DFT results

Formula	Space group	Case	Functional	Remark	ΔE_sub [eV]
Nb3Se4	P63/m, no. 176	Rh substituting for Nb (RhNb), 1-in-12 replacement	r²SCAN+SOC	doubtful: it includes the strain energy of another functional's geometry	1.77
In2B5N7	Cm, no. 8	Si substituting for B (SiB) (site 4 of 5), 1-in-15 replacement	DFT-r2SCAN	doubtful	0.17
Sr2ZnNSb	P21/m, no. 11	Cd substituting for Zn (CdZn), 1-in-8 replacement	DFT-r2SCAN	-	0.73
TiAl3-type Pd3In	-	Sc substituting for Pd (ScPd) (site 2 of 2), 1-in-24 replacement	DFT-PBEsol	-	-1.41
cubic Mg3N2	-	Sr substituting for Mg (SrMg), 1-in-24 replacement	r²SCAN+rVV10	-	1.73
GeBi4Se7	P-3m1, no. 164	Pb substituting for Bi (PbBi) (site 2 of 2), 1-in-12 replacement	DFT (LDA)	doubtful: it includes the strain energy of another functional's geometry	0.26
X1-Lu2SiO5	-	Nb substituting for Lu (NbLu) (site 2 of 2), 1-in-8 replacement	DFT-HSE06	-	4.45
PtPdSn4	P4/mmm, no. 123	Au substituting for Pt (AuPt), 1-in-4 replacement	DFT-PBEsol	-	0.99
La4Pd2Sn5	C2/m	Y substituting for La (15-fold site), 1 in 12	PET-MAD-S 1.6 (machine-learned potential)	-	0.23
Ca2Ga2O5	Ima2, no. 46	Mn substituting for Ca (MnCa), 1-in-8 replacement	DFT-r2SCAN	-	3.36
KBa2BiO5	Immm, no. 71	P substituting for O (PO) (next to 1 Bi), 1-in-20 replacement	DFT-PBEsol	-	4.60
Pb6Se5	C2/m, no. 12	Bi substituting for Pb (BiPb) (site 2 of 2), 1-in-18 replacement	DFT-r2SCAN	doubtful: the cells may differ in a second way, such as a distortion that only some of them made, so their differences needn't come from the stated change	0.81
HfTi5AlC3	R3m, no. 160	Nb substituting for Hf (NbHf), 1-in-4 replacement	DFT-PBEsol	-	0.14
Ba2Hg	I4/mmm	In substituting for Hg, 1 in 9	PET-MAD-S 1.6 (machine-learned potential)	-	-0.06
CaZrIr4Si4	P4/mmm, no. 123	Ge substituting for Si (GeSi) (site 2 of 2), 1-in-16 replacement	DFT-r2SCAN	-	0.70
Ca2Pd6Si	R-3m, no. 166	Pb substituting for Si (PbSi), 1-in-4 replacement	DFT-r2SCAN	-	2.45